Calculated properties

Formula; Space group; System; Functional; Remark; Result
YBiO4; No. 88; mobile holes (h⁺); r2SCAN+SOC; The undoped crystal's own electrons and holes change the coefficient by 10 μV/K or more up to 10¹⁸ per cm³ at 900 K, and the second set's often at heavier doping and lower temperature too. Those values hang on the gap, and on giving electrons and holes the same relaxation time. r2SCAN usually makes a gap too narrow. HSE06 gives these bands a gap of 2.52 eV; "highest power factor over relaxation time (300 K) 32 ×10¹⁰ W/(m K² s); highest power factor over relaxation time (600 K) 37 ×10¹⁰ W/(m K² s); highest power factor over relaxation time (900 K) 36 ×10¹⁰ W/(m K² s)"
Rb6OBr4; No. 167; mobile holes (h⁺); r2SCAN+SOC; The holes are so heavy that they may hop rather than move in bands, which the calculation assumes; "highest power factor over relaxation time (300 K) 1.2 ×10¹⁰ W/(m K² s); highest power factor over relaxation time (600 K) 0.70 ×10¹⁰ W/(m K² s); highest power factor over relaxation time (900 K) 0.48 ×10¹⁰ W/(m K² s)"
RbLiBr2; Cmcm; holes; HSE06+SOC; -; "highest power factor over relaxation time (300 K) 19 ×10¹⁰ W/(m K² s); highest power factor over relaxation time (600 K) 30 ×10¹⁰ W/(m K² s); highest power factor over relaxation time (900 K) 34 ×10¹⁰ W/(m K² s)"
In2GeSe4; No. 12; mobile holes (h⁺); r2SCAN+SOC; The undoped crystal's own electrons and holes change the coefficient by 10 μV/K or more up to 10¹⁹ per cm³ at 600 K and up to 10²⁰ at 900 K, and the second set's often at heavier doping and lower temperature too. Those values, of which some even have their sign reversed, hang on the gap, and on giving electrons and holes the same relaxation time. r2SCAN usually makes a gap too narrow. HSE06 gives these bands a gap of 0.56 eV; "highest power factor over relaxation time (300 K) 13 ×10¹⁰ W/(m K² s); highest power factor over relaxation time (600 K) 38 ×10¹⁰ W/(m K² s); highest power factor over relaxation time (900 K) 62 ×10¹⁰ W/(m K² s)"
silver orthophosphate; No. 31; electrons in the conduction band; HSE06+SOC; -; "highest power factor over relaxation time (300 K) 2.8 ×10¹⁰ W/(m K² s); highest power factor over relaxation time (600 K) 7.7 ×10¹⁰ W/(m K² s); highest power factor over relaxation time (900 K) 14 ×10¹⁰ W/(m K² s)"
SmCuP2; No. 139; electrons in the conduction band; HSE06 hybrid DFT; -; "highest power factor over relaxation time (600 K) 0.59 ×10¹⁰ W/(m K² s); highest power factor over relaxation time (900 K) 2.9 ×10¹⁰ W/(m K² s)"
Cs3CdH5; No. 140; electrons in the conduction band; r2SCAN+SOC; -; "highest power factor over relaxation time (300 K) 11 ×10¹⁰ W/(m K² s); highest power factor over relaxation time (600 K) 31 ×10¹⁰ W/(m K² s); highest power factor over relaxation time (900 K) 55 ×10¹⁰ W/(m K² s)"
CsAuSe3; No. 15; electrons in the conduction band; HSE06+SOC; -; "highest power factor over relaxation time (with a coefficient of at least 100 microvolt per K, 300 K) 2.7 ×10¹⁰ W/(m K² s); highest power factor over relaxation time (with a coefficient of at least 100 microvolt per K, 600 K) 19 ×10¹⁰ W/(m K² s)"
HgP2; Pna21; holes; r2SCAN+SOC; -; highest power factor over relaxation time (with a coefficient of at least 100 microvolt per K, 300 K) 15 ×10¹⁰ W/(m K² s)
tungsten(VI) oxide; No. 204; mobile holes (h⁺); HSE06+SOC; -; "highest power factor over relaxation time (300 K) 36 ×10¹⁰ W/(m K² s); highest power factor over relaxation time (600 K) 58 ×10¹⁰ W/(m K² s); highest power factor over relaxation time (900 K) 72 ×10¹⁰ W/(m K² s)"
AgZrF5; No. 71; electrons in the conduction band; r2SCAN+SOC; -; "highest power factor over relaxation time (300 K) 7.8 ×10¹⁰ W/(m K² s); highest power factor over relaxation time (600 K) 24 ×10¹⁰ W/(m K² s); highest power factor over relaxation time (900 K) 43 ×10¹⁰ W/(m K² s)"
Li3AuS2; Ibam; holes; HSE06+SOC; -; "highest power factor over relaxation time (300 K) 8.5 ×10¹⁰ W/(m K² s); highest power factor over relaxation time (600 K) 23 ×10¹⁰ W/(m K² s); highest power factor over relaxation time (900 K) 34 ×10¹⁰ W/(m K² s)"
Pb2Te3; C2/c; electrons; r2SCAN+SOC; The undoped crystal's own electrons and holes change the coefficient by 10 μV/K or more up to 10¹⁹ per cm³ at 600 K and up to 10²⁰ at 900 K, and the second set's often at heavier doping and lower temperature too. Those values, of which some even have their sign reversed, hang on the gap, and on giving electrons and holes the same relaxation time. r2SCAN usually makes a gap too narrow. HSE06 gives these bands a gap of 0.42 eV; "highest power factor over relaxation time (300 K) 10 ×10¹⁰ W/(m K² s); highest power factor over relaxation time (600 K) 24 ×10¹⁰ W/(m K² s); highest power factor over relaxation time (900 K) 36 ×10¹⁰ W/(m K² s)"
ordered Cd0.5Zn0.5O; No. 33; mobile holes (h⁺); HSE06+SOC; -; highest power factor over relaxation time (with a coefficient of at least 100 microvolt per K, 300 K) 12 ×10¹⁰ W/(m K² s)
wurtzite beryllium telluride; -; mobile holes (h⁺); r2SCAN+SOC; -; "highest power factor over relaxation time (300 K) 4.1 ×10¹⁰ W/(m K² s); highest power factor over relaxation time (600 K) 13 ×10¹⁰ W/(m K² s); highest power factor over relaxation time (900 K) 25 ×10¹⁰ W/(m K² s)"
Y2ZnS4; No. 62; mobile holes (h⁺); HSE06+SOC; -; highest power factor over relaxation time (with a coefficient of at least 100 microvolt per K, 300 K) 6.6 ×10¹⁰ W/(m K² s)
La2GeI2; No. 164; electrons in the conduction band; r2SCAN+SOC; The undoped crystal's own electrons and holes change the coefficient by 10 μV/K or more up to 10¹⁹ per cm³ at 600 K and up to 10²⁰ at 900 K, and the second set's often at heavier doping and lower temperature too. Those values hang on the gap, and on giving electrons and holes the same relaxation time. r2SCAN usually makes a gap too narrow. HSE06 gives these bands a gap of 0.55 eV; "highest power factor over relaxation time (300 K) 14 ×10¹⁰ W/(m K² s); highest power factor over relaxation time (600 K) 34 ×10¹⁰ W/(m K² s); highest power factor over relaxation time (900 K) 52 ×10¹⁰ W/(m K² s)"
Ba2CaO3; No. 164; electrons in the conduction band; HSE06+SOC; -; "highest power factor over relaxation time (300 K) 11 ×10¹⁰ W/(m K² s); highest power factor over relaxation time (600 K) 30 ×10¹⁰ W/(m K² s); highest power factor over relaxation time (900 K) 52 ×10¹⁰ W/(m K² s)"
silicon monotelluride; No. 8; electrons in the conduction band; HSE06+SOC; -; "highest power factor over relaxation time (300 K) 15 ×10¹⁰ W/(m K² s); highest power factor over relaxation time (600 K) 41 ×10¹⁰ W/(m K² s); highest power factor over relaxation time (900 K) 66 ×10¹⁰ W/(m K² s)"
SrB2S4; No. 14; electrons in the conduction band; HSE06+SOC; -; "highest power factor over relaxation time (300 K) 9.0 ×10¹⁰ W/(m K² s); highest power factor over relaxation time (600 K) 15 ×10¹⁰ W/(m K² s); highest power factor over relaxation time (900 K) 16 ×10¹⁰ W/(m K² s)"
vacancy-ordered double perovskite cesium hexabromoplatinate; -; electrons in the conduction band; r2SCAN+SOC; -; "highest power factor over relaxation time (300 K) 8.9 ×10¹⁰ W/(m K² s); highest power factor over relaxation time (600 K) 22 ×10¹⁰ W/(m K² s); highest power factor over relaxation time (900 K) 31 ×10¹⁰ W/(m K² s)"
half-Heusler ZrNiGe; F-43m; electrons; HSE06+SOC; -; "highest power factor over relaxation time (300 K) 16 ×10¹⁰ W/(m K² s); highest power factor over relaxation time (600 K) 42 ×10¹⁰ W/(m K² s); highest power factor over relaxation time (900 K) 72 ×10¹⁰ W/(m K² s)"
Ag2SiS3; No. 14; electrons in the conduction band; HSE06+SOC; -; highest power factor over relaxation time (with a coefficient of at least 100 microvolt per K, 900 K) 10 ×10¹⁰ W/(m K² s)
Ba2Ag2ZnO2Se2; Cmce; holes; HSE06+SOC; -; "highest power factor over relaxation time (300 K) 4.7 ×10¹⁰ W/(m K² s); highest power factor over relaxation time (600 K) 14 ×10¹⁰ W/(m K² s); highest power factor over relaxation time (900 K) 24 ×10¹⁰ W/(m K² s)"